First-principles data

formula	symmetry	system	method	remark	E_vac − E_CBM [eV]	experiment
hexagonal CdCaAsBr	P-6m2, hexagonal	(11-20) surface plane, 7.2 Å slab	DFT (PBEsol)	-	2.83	-
orthorhombic Al2Ga3As4Sb	Imm2, orthorhombic	(0 1 0) surface plane, 8.3 Å slab	DFT (PBE)	-	3.98	-
monoclinic Sn4S3Se5	Pm, monoclinic	2D form, 2 ML	rev-vdW-DF2	doubtful	5.44	-
tetragonal Pb2SSe	P4/mmm, tetragonal	(1 1 0) surface plane, 12.0 Å slab	DFT (PBEsol)	-	3.54	-
Y2O3	R-3c	(0001) surface, 7.6 Å film	DFT (PBEsol)	-	1.32	Y2O3 (Ia-3): electron affinity 1.84 eV
monoclinic HfLi2O3	C2/m, monoclinic	(1 0 0) surface plane, 9.3 Å slab	rVV10	-	1.85	-
trigonal SnPb2S2Se	P3m1, trigonal	(11-20) surface plane, 8.5 Å slab	DFT (PBE)	-	3.36	-
hexagonal CuCaP	P6_3/mmc, hexagonal	(11-20) surface plane, 6.0 Å slab	DFT (PBEsol)	-	3.65	-
Cd3SSeTe	Imm2	(010) surface, 8.9 Å film	PW91	-	4.30	-
Cd2SeTe	P3m1	(11-20) surface, 9.1 Å film	HSEsol	-	3.99	-
Sn2HfS5Se	-	2D form	DFT (PBE)	-	5.52	-
PtHfSe4	-	2D form	PBE0@PBE	-	4.10	-